Simulation summary

Task: estimate the HSEsol result for KZnInAs2 (I-4m2).
Answer: computed direct band gap 0.89 eV and volumetric mass density 4.81 g/cm^3

Q: What does PBE0 give for rubidium hexafluorobismuthate (P42/m)?
A: The computed direct band gap is 6.48 eV, the computed band gap including spin-orbit coupling is 6.52 eV, the volumetric mass density is 4.19 g/cm^3 and the decomposition energy (negative if stable) is -95 meV per atom.